Calculated properties

Sc3ZnN(10-10) surface [R-3c] (5.3 Å thick) was studied in optB88-vdW (remark: doubtful: it includes the strain energy of another functional's geometry), where its γ_surf equals 2.00 J m-2. A neutral Sb vacancy in Sc6IrSb2 [P31m] (27-atom cell) was studied in DFT (LDA), where its DOS within ~0.4 eV of E_F equals 1.206 states/eV per atom.